Calculated properties

r2SCAN meta-GGA predicts that substitutional Ni on the Sc sublattice at the Σ3 (112)/[1-10] STGB in L1_2 Al3Sc (site of lowest segregation energy, one solute atom per 1.64 nm²) has a shortest Ni–Al interatomic distance involving the solute of 2.46 Å and a Voronoi atomic volume of segregated Ni of 14.3 Å³.